{"compound": "Y3Sc2", "space_group": "R-3m", "system": "neutral Y on the Sc site (Y_{Sc}), 35-atom supercell, Y-rich conditions", "method": "r2SCAN+SOC", "remark": "doubtful: it includes the strain energy of another functional's geometry", "formation energy [eV]": 0.18}